RbNa2Te2 in P21/m by r2SCAN+rVV10 -> formation enthalpy -1.01 eV per atom